Simulation summary

## TaRh2Ni (I4/mmm, tetragonal), V(Ni) (q = 0) center, 32 atoms per supercell, pure elements as reference
SevenNet-0 (machine-learned potential) results
E_f: 1.45 eV